Calculated properties

When trigonal Ni2Al3 (#164) (in the Pt2Al3 lattice) is calculated with PBE, the lowest optical phonon at the zone centre (negative if imaginary) is 140.2 cm⁻¹.

When cubic TiFe (#221) is calculated with PBE, the mean Fermi velocity is 4.518 10⁵ m/s.